Computed values

[HSE] Nb14Ba13O42 [P-1]: maximum on-site magnetic moment = 0.17 Bohr magnetons, μ0M = 0.05 T
[r²SCAN] CuPd2Ti2 [Cmcm] (remark: the magnetic order is undecided): maximum on-site magnetic moment = 0.08 Bohr magnetons, μ0M = 0.03 T, spin polarization ratio at the Fermi energy (absolute value) = 29 %, energy change from FM to the most stable non-FM ordering = 0.0 meV per magnetic atom